Computed values

Q: What does r2SCAN+rVV10, from the optical spectrum give for G-phase Sc6Ni16Ge7?
A: The Drude plasma energy ħω_p is 2.95 eV.